DFT results

Task: estimate the PBEsol at r2SCAN's lattice result for the fluorine–carbon complex (F(O)–C(Si)) in quartz (O2Si) (space group P3_221) (charge -1, C1 symmetry, local vibrational mode: the 3rd highest of 3, in a phonon gap) (remark: its lab check passed, but had no case like this).
Answer: harm. freq. 922 cm-1

Task: estimate the HSE06 at r2SCAN's lattice result for the hydrogen–fluorine complex (H(i)–F(i)) in monoclinic HfO2 (charge +1, C1 symmetry, local vibrational mode: the 3rd highest of 3, a bend or wag of H across its bond to O) (remark: may lie within the host's longitudinal optical band).
Answer: harm. freq. 874 cm-1

Q: What does rev-vdW-DF2 give for the band of the Si-Cl stretch of Cl bonded to Si (mixed with the antisymmetric Si-C stretch of C bonded to four Si; skeletal bend at C bonded to four Si; the higher in wavenumber of 2 such; one mode per cell) at the reacting site after the step SiH2Cl2(g) → SiH2Cl* + Cl* (at the two atoms of one dimer (bare Si and bare C)) on otherwise H-covered Si(001)-2×1 (2.4 nm² cell) (remark: the product may have lower forms)?
A: The harm. freq. is 571 cm-1.

Task: estimate the HSE06 at r2SCAN's lattice result for nitrogen on the silicon site in beta-N4Si3 (charge -1, C1 symmetry, local vibrational mode: the 2nd highest of 2 found about its light atoms, mostly of atoms other than the defect's N, in a phonon gap) (remark: its lab check passed, but had no case like this; the defect has a further local mode, which wasn't calculated).
Answer: harm. freq. 802 cm-1

Task: estimate the HSE06 at r2SCAN's lattice result for the hydrogen–nitrogen complex (H(i)–N(As)) in zinc blende AsGa (charge +1, C3v symmetry, local vibrational mode: the highest of 4, mainly a stretch of N-H).
Answer: harmonic vibrational frequency (64-site supercell, single k-point) 3413 cm-1

Q: What does DFT (r2SCAN) give for the hydrogen–beryllium complex (H(i)–Be(Ga)) in wurtzite GaN (charge 0, C3v symmetry, local vibrational mode: the 2nd highest of 5, shared by the defect's H and Be, 2-fold degenerate)?
A: The harm. freq. is 825 cm-1, the wavenumber ν̃ in the harmonic approximation from the smaller displacement set of the XC functional comparison is 827 cm-1 and the harmonic LVM frequency ω after D-for-H substitution at the defect is 791 cm-1.

Task: estimate the DFT (PBEsol) result for the band of the up-and-down vibration of H bonded to three Mo (mixed with the in-plane vibration of H bonded to three Mo; one mode per cell) at the reacting site after the step EtSH → SEt* + H* (EtSH dissociates at a bond to H) on bare Mo(110) (1.1 nm² cell) (remark: such values missed their lab check in r2SCAN+rVV10; the product may have lower forms).
Answer: harm. freq. 1241 cm-1

Task: estimate the RPBE at r2SCAN's lattice result for interstitial C next to interstitial O in 4H-SiC (space group P63mc) (4H polytype, charge +1, Cs symmetry, local vibrational mode: the 2nd highest of 4, shared by the defect's C and O).
Answer: harm. freq. 1075 cm-1

Q: What does RPBE at r2SCAN's lattice give for the oxygen–carbon complex (O(i)–C(Al)) in sapphire (Al2O3) (charge -1, C1 symmetry, local vibrational mode: the highest of 3, shared by the defect's O and C) (remark: its lab check passed, but had no case like this)?
A: The harm. freq. is 1957 cm-1.

Task: estimate the r2SCAN+rVV10 result for a gain peak (mostly the rock of CH3 bonded to N; the lower in wavenumber of 2 such) in the infrared difference spectrum (after less before, reacting groups only, field normal to the surface, 20 cm-1 line width) of the step Hf(NMe2)4 → Hf(NMe2)3* + NMe2* on bare Ru(0001) (1.0 nm² cell) (remark: such values missed their lab check in r2SCAN+rVV10; the product may have lower forms).
Answer: harm. freq. 1076 cm-1

Q: What does ωB97X-D3(BJ) give for gaseous SrH2⁺ (doublet, rearranged, cation of: strontium dihydride)?
A: The mode 1 harmonic frequency (3 modes sorted low to high) is 279 cm-1, the mode 2 harmonic frequency (3 modes sorted low to high) is 426 cm-1 and the mode 3 harmonic frequency (3 modes sorted low to high) is 4354 cm-1.

Task: estimate the ωB97X-D3(BJ) result for gaseous SiOFBr⁺ (doublet, cation of: bromofluorooxosilicon).
Answer: mode 1 harmonic frequency (6 modes sorted low to high) 176 cm-1, mode 2 harmonic frequency (6 modes sorted low to high) 241 cm-1, mode 3 harmonic frequency (6 modes sorted low to high) 283 cm-1, mode 4 harmonic frequency (6 modes sorted low to high) 505 cm-1, mode 5 harmonic frequency (6 modes sorted low to high) 963 cm-1 and mode 6 harmonic frequency (6 modes sorted low to high) 1109 cm-1